[CCSD(T)//ωB97X-D3(BJ)] gas-phase dissociative ionization e⁻ + GaH3(PMe3) → GaH2(PMe3) + H⁺ + 2 e⁻ (remark: not checked against measurements): thermochemical threshold energy at 0 K = 17.06 eV
[ωB97M-V//r2SCAN+rVV10] a-HfO₂ with a surface OH coverage of 6.7 per nm², reaction ethanedithiol → C2H5S2* + H* (by S-H scission; ethanedithiol = 1,2-ethanedithiol), 1.19 nm² periodic slab model (remark: not checked against measurements; one patch of a glass that a learned potential made): reaction energy (from the separated reactants to the adsorbed products) = -0.81 eV
[r2SCAN] m-zirconium dioxide, migration of the Ru interstitial, path: the lowest for long-range travel within one plane, charge +1 (remark: a rival form or path lies close; not checked against measurements): migration volume (positive if pressure raises the barrier) = -0.2 Å³
[r2SCAN ΔSCF on r2SCAN+rVV10 geometries] amorphous InGaZnO₄ surface at a coverage of 6.9 OH per nm², N atom (bonded to 2 C and Si) of intact adsorbed SiH(NMe2)3, surface coverage 0.86 nm⁻² (remark: its lab check passed, but had no case like this; one small patch, and a learned potential made the glass; the surface is metastable, as it has a lower form; at best metastable, as a reacted form is lower): core-level N 1s binding energy (from the vacuum level of the adsorbate-free surface, calibrated to one measured line) = 402.72 eV